Computed values

monoclinic FeCo2Pt5Ni2 (space group P2/m, monoclinic) was studied in DFT-PBEsol (remark: without LO-TO splitting), where its top zone-centre optical mode equals 257 1/cm.